DFT results

Calculations on the (1 1 0) surface plane of Mo (11.2 Å film) with DFT-PBEsol yield a density of states within about 0.2 eV of the Fermi level of 0.837 states/eV per atom. Calculations on the (0 0 1) surface plane of HfPdSi [#62] (15.2 Å film) with PW91 (remark: doubtful: it includes the strain energy of another functional's geometry) yield a surface energy of 2.41 J/m².